Computed values

1. Y2SiSe (101) surface in I41/amd, 10.3-Å-thick slab: HISS (remark: doubtful: it includes the strain energy of another functional's geometry) E_surf 0.95 J/m²